Calculated properties

compound; space group; theory; remark; energy of mixing from MoO2 and WO2 in the Fm-3m structure [meV/atom]
MoWO4; P4/mmm; RPA@r2SCAN; doubtful: the cell and its end members may not have kept one structure; -79.14